First-principles data

- VTiSi [I4/mmm, #139]: HSE03 volume 14 Å3/atom
- MgHfAg₄ [Cmmm, #65]: GGA-PBEsol lowest optical-branch frequency at the BZ center (negative for an imaginary mode) 26.65 cm⁻¹
- Ga₃PAs₂ [P3m1, #156]: GGA-PBEsol enthalpy of formation -0.3 eV atom⁻¹
- Li₂HgTe₂ [I4/mmm, #139]: r²SCAN+D3(BJ) CBM effective mass 0.23 m_e
- Cu3SbTe2S2 [Cmm2]: HSE calculated Eg 0.0 eV
- Na₂RuBr₆ [R3̄, #148]: rVV10 compression modulus 20 GPa
- SrYPtGa [Amm2, #38]: r²SCAN-L volume 26 Å3/atom
- Sn₅S₄Te [C2/m, #12]: GGA-PBEsol volume 25 Å3/atom